| formula | system | functional | remark | isotropic hyperfine constant a<sub>iso</sub> of ¹³⁹La [MHz] | axial component T of the ¹³⁹La A-tensor (A∥ = a<sub>iso</sub> + 2T) [MHz] |
|---|---|---|---|---|---|
| monoclinic HfO<sub>2</sub> | Nb<sub>Hf</sub>-La<sub>Hf</sub> associate, charge +1, spin 1/2, about C1 symmetry, nucleus: La with 7 O at 2.30 to 2.42 Å, part of the defect, 4.38 Å from the atom with the most spin | PBEsol on HSE06 geometries | the isotropic part lacks core polarization | 92.3 | 46.0 |